formula; case; method; remark; core-level O 1s binding energy (from the vacuum level of the adsorbate-free surface, calibrated to one measured line) [eV]; core-level O 1s binding-energy shift (relative to the substrate's own line) [eV]
hydroxylated α-cristobalite SiO2(101) (single silanols, 4.9 OH/nm²); "O atom (in C3H9AlNO; bonded to C and Al; accepting an H bond from O) of the adsorbed product of the step O-AlMe(OiPr)* + NH3 → O-Al(NH2)(OiPr)* + CH4 (earlier: AlMe2(OiPr) monomer binds at O-H and loses Me as CH4), θ = 0.61 nm⁻²"; PBEsol ΔSCF on r²SCAN+rVV10 geometries; "its lab check passed, but had no case like this; the product may have lower forms"; 537.03; -0.91